[HISS] NaCN [Cc, #9], external pressure of 0.5 GPa (remark: doubtful): orientationally averaged effective hole mass (harmonic average) = 3.714 m0